Computed values

Within r2SCAN meta-GGA, In substituting for Pd (In_Pd) in PdAu₃Ag₅Sn₃ (No. 156) (1 in 4) is found to have an average DOS within approximately ±0.4 eV of the Fermi level of 0.324 states/eV per atom.
Within r2SCAN meta-GGA, a neutral Ce vacancy defect (Vac_Ce) in CeAgAs₂ (No. 129) (32-atom cell) is found to have an average DOS within approximately ±0.4 eV of the Fermi level of 0.931 states/eV per atom, a spin polarisation of the electronic states near the Fermi level of 19.51 % and a largest local magnetic moment (spin contribution) of 0.430 μ_B.
Within rev-vdW-DF2, As substituting for Ge (As_Ge) in Cu₅Ge (No. 155) (1 in 4) is found to have an average DOS within approximately ±0.4 eV of the Fermi level of 0.297 states/eV per atom.
Y substituting for Zr in Zr2PdAl3 (R-3m) (1 in 8) was studied in optPBE-vdW, where its average DOS within approximately ±0.4 eV of the Fermi level equals 0.872 states/eV per atom.
A neutral Zr vacancy defect (Vac_Zr) in Sc₄ZrAg₃ (No. 123) (32-atom cell) was studied in DFT (PBEsol), where its average DOS within approximately ±0.4 eV of the Fermi level equals 1.177 states/eV per atom.
A neutral Cu vacancy defect (Vac_Cu) (site 3 of 5) in Cu₁₄InGa (No. 123) (32-atom cell) was studied in WC, where its average DOS within approximately ±0.4 eV of the Fermi level equals 0.292 states/eV per atom.
Within DFT-LDA, GaBPSb (Cm) is found to have an average DOS within approximately ±0.4 eV of the Fermi level of 0.072 states/eV per atom.
Within r2SCAN+D3(BJ), Si substituting for Bi (Si_Bi) (site 2 of 2) in Pd₃Bi (No. 51) (1 in 8) is found to have an average DOS within approximately ±0.4 eV of the Fermi level of 0.512 states/eV per atom.
Within HSE06 hybrid DFT, neutral antisite Ru on the Si sublattice (Ru_Si) in RuCo₃Si₈ (No. 69) (24-atom cell) is found to have an average DOS within approximately ±0.4 eV of the Fermi level of 0.304 states/eV per atom.
Zn substituting for Pd (next to 4 Ag and 8 Pd) in Pd3Ag (Cmmm) (1 in 27) was studied in r2SCAN meta-GGA, where its average DOS within approximately ±0.4 eV of the Fermi level equals 0.926 states/eV per atom.
A neutral Zn vacancy defect (Vac_Zn) (site 1 of 4) in IrCoZn₆ (No. 25) (32-atom cell) was studied in HISS, where its average DOS within approximately ±0.4 eV of the Fermi level equals 0.282 states/eV per atom.
Cd substituting for Ga (Cd_Ga) (site 1 of 3) in Ca₂Au₃InGa₄ (No. 115) (25% Cd) was studied in r2SCAN meta-GGA, where its average DOS within approximately ±0.4 eV of the Fermi level equals 0.395 states/eV per atom.
F substituting for O (F_O) (site 1 of 2) in Ba₂Ir₃O₉ (No. 197) (1 in 18) was studied in optPBE-vdW, where its average DOS within approximately ±0.4 eV of the Fermi level equals 0.548 states/eV per atom.
Within HSE06 hybrid DFT, Ag substituting for Rh (Ag_Rh) in RhPdCuIn (No. 216) (1 in 8) is found to have an average DOS within approximately ±0.4 eV of the Fermi level of 0.197 states/eV per atom.
Within DFT-LDA, magnesium silver antimonide (No. 120) is found to have an average DOS within approximately ±0.4 eV of the Fermi level of 0.134 states/eV per atom.
Sc₆FeCoAg₄ (No. 38) was studied in optB86b-vdW, where its average DOS within approximately ±0.4 eV of the Fermi level equals 0.805 states/eV per atom.
Within r2SCAN meta-GGA, a neutral vanadium vacancy defect (Va_V) in HfZrV₄ (No. 216) (24-atom cell) is found to have an average DOS within approximately ±0.4 eV of the Fermi level of 1.712 states/eV per atom.
Within rVV10, Ta substituting for Mo (site 3 of 3) in TiMo3S7Te (P3m1) (1 in 9) is found to have an average DOS within approximately ±0.4 eV of the Fermi level of 0.329 states/eV per atom, a spin polarisation of the electronic states near the Fermi level of 15.30 %, a total spin moment m_s of the cell of 1.78 μ_B and a largest local magnetic moment (spin contribution) of 0.397 μ_B.
Within vdW-DF2, Zr₂Ti₃VC₆ (No. 123) is found to have an average DOS within approximately ±0.4 eV of the Fermi level of 0.297 states/eV per atom.
Within SOGGA, LaRhSiN (P4/nmm) is found to have an average DOS within approximately ±0.4 eV of the Fermi level of 0.361 states/eV per atom.
Br substituting for Te (Br_Te) (next to 3 Ta) in HfTaS₂Te₂ (No. 156) (25% Br) was studied in vdW-DF-cx, where its average DOS within approximately ±0.4 eV of the Fermi level equals 0.461 states/eV per atom.
Al substituting for Zn in Mg3Pt3Zn2 (P63/mcm) (1 in 8) was studied in r2SCAN meta-GGA, where its average DOS within approximately ±0.4 eV of the Fermi level equals 0.346 states/eV per atom.
Sr4Pb4SiGe3 (Pm) was studied in HSE06 hybrid DFT, where its average DOS within approximately ±0.4 eV of the Fermi level equals 0.393 states/eV per atom.
Within r2SCAN+SOC, P substituting for Ge (P_Ge) in LaYGeSe (No. 160) (1 in 7) is found to have an average DOS within approximately ±0.4 eV of the Fermi level of 0.178 states/eV per atom.